We ran HSE06 on a neutral Si vacancy defect (next to 4 Si) in ordered Si<sub>0.5</sub>Ge<sub>0.375</sub>Sn<sub>0.125</sub> [Amm2] (pure-element reservoirs, 32-atom supercell) (remark: doubtful: it includes the strain energy of another functional's geometry) and found that its formation energy is 1.9 eV.